First-principles data

DD-r2SCAN predicts that a vacancy of Si next to interstitial O in zinc-blende SiGe (space group F-43m) (an ordered alloy, net spin 0 μB at charge 0 and 1 μB at charge -1) (remark: the same atoms are lower as another defect; such values missed their lab check) has a relaxation energy in charge state 0, from the equilibrium geometry of charge state -1 of 0.10 eV, a Huang–Rhys factor S for relaxation in charge state 0 from the geometry of charge state -1 of 7.3, an effective mode energy in charge state 0, one-dimensional 0/-1 configuration coordinate of 14 meV, a relaxation energy in charge state -1, from the equilibrium geometry of charge state 0 of 0.11 eV, a Huang–Rhys factor S for relaxation in charge state -1 from the geometry of charge state 0 of 7.8 and an effective mode energy in charge state -1, one-dimensional 0/-1 configuration coordinate of 14 meV.
transition-state theory on PBEsol predicts that a single Cu adatom on Ru(0001) with a quarter monolayer of N (remark: not checked against measurements; the added element's arrangement is assumed; the prefactor is assumed, and may be tenfold off; only a scale, as the barrier is under 3 kT) has a rate constant k_hop(400 °C) per path, easiest direction of 8.9e+11 s⁻¹.
rev-vdW-DF2//r2SCAN+rVV10 predicts that the removal of one surface atom as Nb(g) on Br-covered Nb(110) at a coverage of 1.1 Br atoms/nm², starting from the clean surface (0.92 nm² cell) (remark: not checked against measurements; an upper bound) has an energy cost of removal at the easiest site found, with any ligands abstracted from the surface of 8.54 eV.
ωB97X-D3(BJ) gives the transition state of the gas-phase oxidative addition Rh(EtCp) + HI → RhH(EtCp)I (triplet path) a bond-breaking I···H distance of 1.63 angstrom, a Mayer bond order for the I-H bond being cleaved of 0.90, a Rh-I distance (forming bond) of 2.66 angstrom, a Mayer bond order of the incipient Rh···I bond of 0.52, a Rh-H distance (forming bond) of 2.56 angstrom and a Mayer bond order of the incipient Rh···H bond of 0.07.